DFT results

At the HSE06 on r²SCAN geometries level, vanadium-doped SnO₂ (space group P42/mnm) with 4.17% of the tin substituted (1.1×10²¹ dopant atoms/cm³) (neutral dopants in a periodic supercell, undoped r2SCAN lattice parameters, without SOC) (remark: not checked against measurements) shows a CBM weight on V of 0.7 % and a conduction-band-edge spin splitting ΔE_c (minority − majority) of 0.003 eV. At the TASK on r²SCAN geometries level, C2/m β-Ga₂O₃ with 4.17% V-for-Ga substitution (1.6×10²¹ dopants per cm³) (r2SCAN cell dimensions of the dopant-free crystal, periodic neutral dopants on 6-coordinate sites with O ligands, local point group m, spin-orbit effects excluded) (remark: not checked against measurements) shows a CBM weight on V of 0.6 % and a conduction-band-edge spin splitting ΔE_c (minority − majority) of 0.022 eV. At the r²SCAN on r²SCAN+rVV10 geometries level, 2H-MoTe₂:V (P63/mmc, 12.5% Mo-site substitution, [V] = 1.6×10²¹ cm⁻³) (non-SOC calculation, bulk layered phase, ordered array of charge-neutral dopants, undoped lattice constants from r2SCAN+rVV10) (remark: not checked against measurements) shows a CBM weight on V of 16 % and a conduction-band-edge spin splitting ΔE_c (minority − majority) of 0.113 eV.